Computed values

compound & space group & theory & remark & formation energy [eV/atom] & expt. \\
\hline
SnPtSe₄ & P3̄m1 & PBE+D3(BJ) & - & -0.36 & - \\
ε-FeSi-type nickel monosilicide & - & GGA-PBEsol & doubtful: it includes the strain energy of another functional's geometry & -0.48 & NiSi (Pnma): formation enthalpy = -89.6 kJ/mol, or -0.464 eV/atom (298 K) \\